Computed values

* Al(C₂H₅)₂F* on Al-terminated Ni₂Al₃(101̄1): rev-vdW-DF2 zero-point energy change on adsorption -0.01 eV, net Bader charge on the adsorbate -0.42 e, work function change on adsorption (one adsorbate per 1.21 nm²) 0.25 eV, highest harmonic wavenumber of the adsorbate 2970 cm-1
* PF3 adsorbed on Rh(100): rev-vdW-DF2 zero-point energy change on adsorption 0.05 eV, net Bader charge on the adsorbate 0.04 e, work function change on adsorption (one adsorbate per 1.16 nm²) 0.14 eV, highest harmonic wavenumber of the adsorbate 813 cm-1